Calculated properties

1. KB12N12(N3) [P1]: r²SCAN+rVV10 computed band gap 3.97 eV
2. Ti3InN [Pm-3m]: r²SCAN+rVV10 density 6.18 g/cm³, energy above competing phases 27 meV/atom, cohesive energy 5.44 eV/atom, states at Fermi level 0.43 per eV per atom [experiment: density = 6.15 g/cm³ (cubic, X-ray density)]